LAU-type AlPO4 at 270 K and 1 bar, Kr alone by VASP (PBE-D3) → intracrystal diffusional barrier 5.78 RT, log10(KH [mmol g⁻¹ bar⁻¹]) 1.36
SiO2 of zeolite framework type ATO at a temperature of 390 K and a pressure of 4 bar, single-component Xe by VASP (PBE-TS) → intracrystal diffusional barrier 0.661 RT, log10(KH [mmol g⁻¹ bar⁻¹]) 0.945